Computed values

- Ti2InN (space group R-3m): r²SCAN-L energy of formation -1.11 eV/atom
- MgZn (space group Cmcm): HSE06 hybrid DFT (remark: doubtful: it includes the strain energy of another functional's geometry) energy of formation -0.06 eV/atom; vs expt.: MgZn (phase not stated): formation enthalpy -17.6 kJ/mol, or -0.0912 eV/atom
- Sn2O3 (space group P21/c): MACE-MPA-0 (machine-learned potential) energy of formation -1.59 eV/atom
- EuAg2Zn2 (space group I4/mmm): SevenNet-l3i5 (machine-learned potential) energy of formation -0.27 eV/atom
- GaNbO4 (space group C2/m): SevenNet-0+D3(BJ) (machine-learned potential) energy of formation -2.30 eV/atom
- LaCuAuAg (space group R3m): SevenNet-l3i5 (machine-learned potential) energy of formation -0.39 eV/atom
- Y2Sc3AgSe8 (space group R3m): r2SCAN meta-GGA energy of formation -1.81 eV/atom
- CaAuAg (space group Imma): DFT-LDA (remark: doubtful: it includes the strain energy of another functional's geometry) energy of formation -0.46 eV/atom
- LaRuSi (space group P4/nmm): vdW-DF-cx energy of formation -0.75 eV/atom
- PtZn3 (space group P63/mmc): r²SCAN+SOC energy of formation -0.38 eV/atom
- In2Ga4PAs5 (space group P3m1): r²SCAN+SOC energy of formation -0.40 eV/atom
- Cd3Mn3Se4Te2 (space group P3m1): MACE-MPA-0 (machine-learned potential) (remark: not the ground state) energy of formation -0.45 eV/atom
- KZrNO5 (space group C2/c): DFT-LDA (remark: doubtful: it includes the strain energy of another functional's geometry) energy of formation -1.86 eV/atom
- LiYAuIn (space group F-43m): MS-B86bl energy of formation -0.73 eV/atom
- MgYAuGa (space group F-43m): HSE06 hybrid DFT energy of formation -0.67 eV/atom
- Ti2W3N5 (space group P-6m2): DFT (PBEsol) energy of formation -1.01 eV/atom